First-principles data

compound	space group	method	net moment [μB per atom]
KBiTe2	I41/amd	rev-vdW-DF2	0.00